Computed values

| crystal | symmetry | system | method | cleavage energy [J/m²] |
|---|---|---|---|---|
| TeAsCl | P3m1, #156 | nanosheet, 2 monolayers | PET-MAD-S 1.6+D3(BJ) (machine-learned potential) | 0.51 |
| LaFI2 | P6_3/mmc, #194 | nanosheet, 2 monolayers | BLYP+D3(BJ) | 0.52 |
| 4H-AgI | P6_3mc, #186 | nanosheet, 3 monolayers | PET-OMat-S+D3(BJ) (machine-learned potential) | 0.28 |
| Mo2S2SeTe | C2/m, #12 | nanosheet, 2 monolayers | HSE06+D3 | 0.36 |
| PtSn2Nb2S10 | Cm, #8 | nanosheet, 2 monolayers | r2SCAN+rVV10 | 0.31 |
| W3Mo2S6Se4 | Cm, #8 | nanosheet, 2 monolayers | rVV10 | 0.48 |
| SbSe2 | C2/m | sheet, 1 layer | SevenNet-l3i5+D3(BJ) (machine-learned potential) | 0.43 |
| TiSn4S5Se5 | Cm, #8 | nanosheet, thickness 1 layer | LDA | 0.22 |
| TaMoS2Se2 | Pmc2_1, #26 | nanosheet, 4 monolayers | r2SCAN+D3(BJ) | 0.48 |
| Pd2Te2SeS | P3m1, #156 | nanosheet, 3 monolayers | rVV10 | 0.93 |
| Ti2Sn3Se10 | C2/m, #12 | nanosheet, 2 monolayers | rVV10 | 0.42 |
| Sn2HfF8 | C2/m, #12 | nanosheet, thickness 1 layer | rVV10 | 0.32 |
| Hf2Zr2SnS10 | C2/m, #12 | nanosheet, thickness 1 layer | r2SCAN+D3(BJ) | 0.32 |
| ZrS2Br2 | C2/m, #12 | nanosheet, thickness 1 layer | HSE06+D3 | 0.16 |
| Mo2SSeTe2 | Cm | sheet, 3 layers | HSE06+D3 | 0.36 |
| TaTe4I | P-1, #2 | nanosheet, thickness 1 layer | HSE06+D3 | 0.24 |